Computed values

compound & system & functional & remark & average Si nearest-neighbor distance [angstrom] & distance of Si from the ideal lattice position [angstrom] & mean nearest-neighbour distance at the substitution site in the pristine host [angstrom] \\
\hline
silicon-doped AlP (F-43m) with a dopant concentration of 7.6×10²⁰ atoms/cm³ (3.12% of the aluminum replaced) & regular array of uncharged dopant atoms, r2SCAN-optimized cell of the undoped host, site point group -43m & r2SCAN meta-GGA & not checked against measurements & 2.295 & 0.00 & 2.372 \\
silicon-doped InSb (F-43m) with a dopant concentration of 9.0×10²⁰ atoms/cm³ (6.25% of the antimony replaced) & r2SCAN+rVV10 cell dimensions of the dopant-free crystal, periodic dopants in the neutral charge state, local point group -43m & r2SCAN meta-GGA & not checked against measurements & 2.602 & 0.00 & 2.824 \\